Calculated properties

[r²SCAN+rVV10 shifted to the HSE06 gap] C24H42As2Cl2Pd (space group P-1): refractive index at 589 nm in a direction 21° from the a axis = 1.76, n(589 nm) at 30° from the b axis = 1.80, 589 nm refractive index for polarization 41° off the c-axis = 1.94
[r²SCAN+rVV10 shifted to the HSE06 gap] CClF3 (space group Cmc21): refractive index for 589 nm light polarised parallel to the a-axis = 1.43, b-axis refractive index at 589 nm = 1.55, refractive index for 589 nm light polarised parallel to the c-axis = 1.45
[r²SCAN+rVV10 shifted to the HSE06 gap] WK2Se4 (space group Pnma): refractive index for 589 nm light polarised parallel to the a-axis = 2.84, b-axis refractive index at 589 nm = 3.27, refractive index for 589 nm light polarised parallel to the c-axis = 3.14
[r²SCAN+rVV10 shifted to the HSE06 gap] HgNaCsTe2 (space group I-4m2): index of refraction at 589 nm for light polarized perpendicular to the c-axis = 3.28, refractive index for 589 nm light polarised parallel to the c-axis = 3.06
[r²SCAN+rVV10 shifted to the HSE06 gap] C34H28O16 (space group P-1): refractive index at 589 nm in a direction 50° from the a axis = 1.58, 589 nm refractive index for polarization 24° off the c-axis = 1.84, refractive index at 589 nm in a direction 40° from the a axis = 2.50
[r²SCAN shifted to the HSE06 gap + spin-orbit coupling] ordered LiI0.5Br0.5 (space group P3m1): index of refraction at 589 nm for light polarized perpendicular to the c-axis = 1.78, refractive index for 589 nm light polarised parallel to the c-axis = 1.79
[r²SCAN shifted to the HSE06 gap + spin-orbit coupling] ScIn2NpO8 (space group Cmmm): refractive index for 589 nm light polarised parallel to the a-axis = 2.39, b-axis refractive index at 589 nm = 2.23, refractive index for 589 nm light polarised parallel to the c-axis = 2.43
[r²SCAN shifted to the HSE06 gap] Ga2MgBa2P4 (space group C2/m): b-axis refractive index at 589 nm = 3.37, 589 nm refractive index for polarization 9° off the c-axis = 3.58, RI at 589 nm (almost normal to the bc plane) = 3.74
[r²SCAN+rVV10 shifted to the HSE06 gap] C16H8F2N2O2 (space group P21/c): 589 nm refractive index for polarization 45° off the c-axis = 0.64, b-axis refractive index at 589 nm = 0.99, refractive index at 589 nm in a direction 41° from the a axis = 2.04
[r²SCAN shifted to the HSE06 gap] ZrP2O7 (space group P21/c): b-axis refractive index at 589 nm = 1.62, refractive index at 589 nm normal to the ab plane = 1.62, refractive index for 589 nm light polarised parallel to the a-axis = 1.65
[r²SCAN+rVV10 shifted to the HSE06 gap] BaBiSe2F (space group P4/nmm): index of refraction at 589 nm for light polarized perpendicular to the c-axis = 5.48, refractive index for 589 nm light polarised parallel to the c-axis = 3.09
[r²SCAN shifted to the HSE06 gap] monoclinic Mo3Gd2O12: b-axis refractive index at 589 nm = 2.12, refractive index at 589 nm in a direction 45° from the a axis = 2.19, 589 nm refractive index for polarization 26° off the c-axis = 2.23 [experiment: Mo3Gd2O12 (orthorhombic, class mm2, Pba2): refractive index = 1.848 (single crystal, at 633 nm, in the basal plane, 300 K)]
[r²SCAN shifted to the HSE06 gap] Sn2O4C (space group P212121): refractive index for 589 nm light polarised parallel to the a-axis = 2.13, b-axis refractive index at 589 nm = 2.14, refractive index for 589 nm light polarised parallel to the c-axis = 1.98
[r²SCAN shifted to the HSE06 gap] PdK3F6 (space group P21/c): b-axis refractive index at 589 nm = 1.52, RI at 589 nm (almost normal to the bc plane) = 1.53, 589 nm refractive index for polarization 8° off the c-axis = 1.54
[r²SCAN shifted to the HSE06 gap] tetragonal Ti4Bi4BaO15: index of refraction at 589 nm for light polarized perpendicular to the c-axis = 2.57, refractive index for 589 nm light polarised parallel to the c-axis = 2.53
[r²SCAN shifted to the HSE06 gap] PaGaHgO5 (space group C2/c): refractive index at 589 nm in a direction 54° from the a axis = 1.88, 589 nm refractive index for polarization 26° off the c-axis = 1.94, b-axis refractive index at 589 nm = 2.07
[r²SCAN shifted to the HSE06 gap] Na5GaGe2 (space group P21/m): 589 nm refractive index for polarization 46° off the c-axis = 3.93, refractive index at 589 nm in a direction 38° from the a axis = 2.91, b-axis refractive index at 589 nm = 3.05
[r²SCAN+rVV10 shifted to the HSE06 gap] Na2ScCl5 (space group Cmcm): refractive index for 589 nm light polarised parallel to the a-axis = 1.64, b-axis refractive index at 589 nm = 1.68, refractive index for 589 nm light polarised parallel to the c-axis = 1.69
[r²SCAN+U shifted to the HSE06 gap] Pr2NiO4 (space group Cmce): refractive index for 589 nm light polarised parallel to the a-axis = 2.13, b-axis refractive index at 589 nm = 2.23, refractive index for 589 nm light polarised parallel to the c-axis = 2.17
[r²SCAN shifted to the HSE06 gap] CuLaF6 (space group R-3m): index of refraction at 589 nm for light polarized perpendicular to the c-axis = 1.77, refractive index for 589 nm light polarised parallel to the c-axis = 1.90
[r²SCAN shifted to the HSE06 gap] ZnRu2O6 (space group P42/mnm): index of refraction at 589 nm for light polarized perpendicular to the c-axis = 3.84, refractive index for 589 nm light polarised parallel to the c-axis = 5.74
[r²SCAN+U+rVV10 shifted to the HSE06 gap] Sn2CrInCl8 (space group P-1): refractive index at 589 nm in a direction 40° from the a axis = 2.13, 589 nm refractive index for polarization 43° off the c-axis = 2.19, 589 nm refractive index for polarization 47° off the c-axis = 2.27
[r²SCAN+U shifted to the HSE06 gap] ZnV3O(PO4)3 (space group P21/m): 589 nm refractive index for polarization 23° off the c-axis = 1.81, b-axis refractive index at 589 nm = 1.81, refractive index at 589 nm in a direction 34° from the a axis = 1.88
[r²SCAN shifted to the HSE06 gap + spin-orbit coupling] NpLaLi2O6 (space group R-3): index of refraction at 589 nm for light polarized perpendicular to the c-axis = 2.14, refractive index for 589 nm light polarised parallel to the c-axis = 2.12
[r²SCAN+rVV10 shifted to the HSE06 gap] CaSe (space group R3m): index of refraction at 589 nm for light polarized perpendicular to the c-axis = 2.34, refractive index for 589 nm light polarised parallel to the c-axis = 2.44 [experiment: CaSe (B1, Fm-3m): refractive index = 2.274 (at 589 nm)]
[r²SCAN+rVV10 shifted to the HSE06 gap] Ca2Bi10O17 (space group Cm): 589 nm refractive index for polarization 6° off the c-axis = 2.32, RI at 589 nm (almost normal to the bc plane) = 2.44, b-axis refractive index at 589 nm = 2.46
[r²SCAN+rVV10 shifted to the HSE06 gap] ordered Rb0.5Na0.5BBr4 (space group R-3): index of refraction at 589 nm for light polarized perpendicular to the c-axis = 1.83, refractive index for 589 nm light polarised parallel to the c-axis = 1.82
[r²SCAN+rVV10 shifted to the HSE06 gap] BPBr6 (space group Pnma): refractive index for 589 nm light polarised parallel to the a-axis = 2.04, b-axis refractive index at 589 nm = 2.06, refractive index for 589 nm light polarised parallel to the c-axis = 1.93
[r²SCAN shifted to the HSE06 gap + spin-orbit coupling] Bi(SeO3)Cl (space group P212121): refractive index for 589 nm light polarised parallel to the a-axis = 2.09, b-axis refractive index at 589 nm = 2.22, refractive index for 589 nm light polarised parallel to the c-axis = 2.12
[r²SCAN shifted to the HSE06 gap] Ca2OSe (space group P4/nmm): index of refraction at 589 nm for light polarized perpendicular to the c-axis = 2.20, refractive index for 589 nm light polarised parallel to the c-axis = 2.13
[r²SCAN shifted to the HSE06 gap] InScRb2O4 (space group P-3m1): index of refraction at 589 nm for light polarized perpendicular to the c-axis = 1.96, refractive index for 589 nm light polarised parallel to the c-axis = 1.89
[r²SCAN+rVV10 shifted to the HSE06 gap] C9H10HoNO9 (space group P-1): refractive index at 589 nm in a direction 19° from the a axis = 1.59, 589 nm refractive index for polarization 29° off the c-axis = 1.76, n(589 nm) at 11° from the b axis = 1.88